First-principles data

aluminium oxide, lattice O atom given an initial recoil energy, corundum structure, bonded to 4 Al, 190-atom cell at 0 K, kicked about 3° off the line of one of its bonds, towards that neighbour, 3° from pointing at a bonded neighbour, 120° from the c axis, on a line that passes 0.1 Å from the Al atom 1.9 Å ahead | r2SCAN molecular dynamics (remark: not checked against measurements) | stored defect energy after relaxation (42.8 eV PKA): 6.00 eV